DFT results

crystal  space group  functional  remark  result
GeTi3  #82  DFT-r2SCAN  the magnetic order is undecided  maximum local magnetic moment 0.39 μ_B; Js 0.00 T; spin polarization ratio at the Fermi energy (absolute value) 0.00 %; energy gain of the FM state over the most stable alternative spin configuration -3 meV per magnetic atom
KS3U  #62  DFT-r2SCAN  -  maximum local magnetic moment 1.15 μ_B; Js 0.00 T; energy gain of the FM state over the most stable alternative spin configuration -4 meV per magnetic atom
OSc3  #182  DFT-r2SCAN  the magnetic order is undecided  maximum local magnetic moment 0.21 μ_B; Js 0.00 T; spin polarization ratio at the Fermi energy (absolute value) 0.00 %; energy gain of the FM state over the most stable alternative spin configuration -4 meV per magnetic atom
CrO5W  #85  r²SCAN+U  -  maximum local magnetic moment 1.38 μ_B; Js 0.00 T; energy gain of the FM state over the most stable alternative spin configuration -37 meV per magnetic atom